Calculated properties

r²SCAN run on Ti3TcZn2 [#164] finished: net magnetization = 0.0 μ_B/atom